First-principles data

Within ωB97M-V//r2SCAN+rVV10, the reaction O-Cu(dmap)* + N2H4 → O-Cu(NHNH2)* + Hdmap (co-reactant's ligand exchange; following O-H* + Cu(dmap)2 → O-Cu(dmap)* + Hdmap; the grafted Cu is bonded to one O and one OH of the surface; dmap = 1-dimethylamino-2-propoxo) on α-cristobalite SiO2(101) with single silanols (one OH per surface Si) at 4.9 per nm² (1.63 nm² surface cell) (remark: not checked against measurements; the reference surface relaxed to a lower form) is found to have an adsorption energy before reaction (negative if bound) of -0.92 eV, an E_rxn (separated products vs. separated reactants) of 1.17 eV, a reaction energy for the lowest-energy site found, between separated reactants and separated products of 0.80 eV, a ΔE_rxn from the separated reactants to the adsorbed products, prior to desorption of 0.24 eV and a desorption energy of the volatile product of 0.93 eV. Within RPBE//r2SCAN+rVV10, the etch step Br2(g) → 2 Br (near the surface, with no covalent bond to it), with none of the surface's bonds parted (the first reaction of Br2 near the Si-Si back bond of (*Si)3SiCl) on Cl-terminated Si(111) with one Cl per top-layer Si atom (1.15 nm² surface cell) (remark: not checked against measurements) is found to have an adsorption energy before reaction (negative if bound) of 0.12 eV.